DFT results

Task: estimate the PBEsol result for Cs2CaSnO4 (P-1) (P-1 order) (remark: doubtful).
Answer: hole effective mass m$_h$* harmonically averaged over directions 1.152 m_e

Task: estimate the r2SCAN result for Ca1 O6 Sn1 Te1 (P312) (uniaxial [1$\bar{1}$00] strain of +3%).
Answer: hole effective mass m$_h$* harmonically averaged over directions 3.475 m_e, strain energy E$_s$ 6.650 meV/atom and uniaxial stress (+ tensile, − compressive) 5.462 GPa

Q: What does r2SCAN give for Cd1 Hg1 Mg2 Te4 (I$\bar{4}$) ((001) plane strained biaxially by +3%)?
A: The hole effective mass m$_h$* harmonically averaged over directions is 0.316 m_e, the strain energy E$_s$ is 6.858 meV/atom and the average in-plane normal stress (+ tensile, − compressive) is 1.050 GPa.

Task: estimate the vdW-DF2 result for Pb2LaNbO6 (C2/m).
Answer: hole effective mass m$_h$* harmonically averaged over directions 0.978 m_e